DFT results

AlH(CH3)2 adsorbed on Al/Rh-terminated RhAl(110) precovered with 5.9 Cl per nm², 1.01 nm² cell
functional: rev-vdW-DF2
remark: a bond is so stretched that an adsorbate may be little more than its pieces; the layer rearranges into a higher form than its reference, and a lower one may exist; it may split as it lands
net Bader charge of the adsorbate: 0.85 e
change in surface work function after adsorption: -0.29 eV
highest harmonic vibrational frequency of the adsorbate: 3024 cm-1

atomic H adsorbed on Ru(10-15) precovered with 1.8 dmpd per nm², 1.69 nm² cell, dmpd: 2,4-dimethylpentadienyl
functional: rev-vdW-DF2
net Bader charge of the adsorbate: -0.28 e
change in surface work function after adsorption: 0.04 eV
highest harmonic vibrational frequency of the adsorbate: 1129 cm-1

SiH2Cl adsorbed on the CO-precovered Si-terminated Mo3Si(110) surface (3.0 CO/nm²), 1.35 nm² cell
functional: rev-vdW-DF2
net Bader charge of the adsorbate: -0.32 e
change in surface work function after adsorption: 0.18 eV
highest harmonic vibrational frequency of the adsorbate: 2103 cm-1

TMSDMA on bare InAs(110), coverage 0.64 per nm², intact
functional: r²SCAN+rVV10
net Bader charge of the adsorbate: 0.05 e
shift in the local vacuum level above the surface upon adsorption: -0.78 eV

Al(CH3)2Cl adsorbed on Al/Ni-terminated NiAl(110) precovered with 3.7 (Cp) per nm², 1.64 nm² cell
functional: rev-vdW-DF2
net Bader charge of the adsorbate: -0.02 e
change in surface work function after adsorption: 0.60 eV
highest harmonic vibrational frequency of the adsorbate: 3024 cm-1

atomic I adsorbed on Ru/Si-terminated CsCl-type RuSi(110) precovered with 6.2 CO per nm², 0.97 nm² cell
functional: rev-vdW-DF2
net Bader charge of the adsorbate: -0.21 e
change in surface work function after adsorption: -0.13 eV
highest harmonic vibrational frequency of the adsorbate: 110 cm-1

O3 adsorbed on GaN(0001), with three F for every four top Ga atoms, coverage 0.95 per nm², intact
functional: r²SCAN+rVV10
remark: the gap nearly closes, so it's sensitive to the cell and method; the slab has an unscreened polarization field; a bond of the surface opens
net Bader charge of the adsorbate: -0.71 e
shift in the local vacuum level above the surface upon adsorption: -0.52 eV
modulus of the adsorbate's Hirshfeld-projected spin magnetic moment: 0.92 μB

NiCp(NO) adsorbed on Ni/Si-terminated NiSi(111) precovered with 4.3 I per nm², 1.16 nm² cell
functional: rev-vdW-DF2
remark: the layer rearranges into a higher form than its reference, and a lower one may exist
net Bader charge of the adsorbate: -1.96 e
change in surface work function after adsorption: -0.21 eV
highest harmonic vibrational frequency of the adsorbate: 3157 cm-1

N2H4 on clean In0.5Ga0.5As(110), coverage 0.69 per nm², intact
functional: r²SCAN+rVV10
remark: the alloy is an ordered stand-in
net Bader charge of the adsorbate: 0.08 e
shift in the local vacuum level above the surface upon adsorption: -0.20 eV

SiH2(NHtBu)2 adsorbed on bare MgO(100), coverage 0.71 per nm², intact
functional: r²SCAN+rVV10
net Bader charge of the adsorbate: -0.09 e
shift in the local vacuum level above the surface upon adsorption: -0.09 eV

AlI2 on Al-terminated D0₂₃-ZrAl3(110)
functional: rev-vdW-DF2
remark: some starts fell apart, so it may be short-lived
net Bader charge of the adsorbate: -0.70 e
work function change upon adsorption at one adsorbate per 1.47 nm²: 0.16 eV
highest harmonic vibrational frequency of the adsorbate: 315 cm-1

SiMe3Cl adsorbed on bare Au(111), coverage 0.86 per nm², intact
functional: r²SCAN+rVV10
remark: the real surface's reconstruction is left out
net Bader charge of the adsorbate: 0.02 e
Φ(with adsorbate) − Φ(without adsorbate): -0.73 eV